Crystal & Space group & Theory & Debye mean of the sound speeds [km/s] & Highest sound speed in any direction [km/s] & Lowest sound speed in any direction [km/s] & Acoustic impedance of a polycrystal [MRayl] & Least lattice thermal conductivity at 300 K by Cahill's model [W/(m K)] \\
\hline
CuTm₂O₄ & P2₁/c & r2SCAN+U & 2.89 & 6.56 & 1.83 & 49.0 & 1.00 \\
TaCuRb₂Te₄ & Fddd & r²SCAN & 1.13 & 3.05 & 0.65 & 10.8 & 0.21 \\
rutile FeF2 & P42/mnm & r2SCAN+U & 3.11 & 6.74 & 1.77 & 25.5 & 1.05 \\
MgCu₂GeTe₄ & I-42m & r²SCAN & 2.23 & 4.09 & 1.59 & 20.6 & 0.45 \\
chalcopyrite silver aluminum telluride & - & r²SCAN & 2.02 & 3.87 & 1.41 & 19.3 & 0.40 \\
lutetium carbodiimide (Lu₂(CN₂)₃) & R-3c & r²SCAN & 2.47 & 8.27 & 1.78 & 23.7 & 0.81 \\
SNAS (NbAl₃Sr₃Si₂O₁₄) & - & r²SCAN & 4.14 & 7.15 & 3.45 & 27.1 & 1.19 \\
ZnBeO2 & Pna21 & r²SCAN & 4.71 & 8.38 & 3.90 & 38.4 & 1.54 \\
2H-cuprous aluminate & - & r²SCAN & 4.49 & 10.79 & 2.86 & 39.7 & 1.45 \\
ZnAl2O4 spinel & Fd-3m & r²SCAN & 5.38 & 9.44 & 3.89 & 40.7 & 1.60 \\
Ag₂B₂SeS₃ & C2 & r²SCAN & 2.56 & 5.43 & 1.92 & 25.4 & 0.74 \\
cesium auride oxide (Cs₃AuO) & P6₃/mmc & r2SCAN+rVV10 & 0.94 & 2.34 & 0.48 & 10.9 & 0.19 \\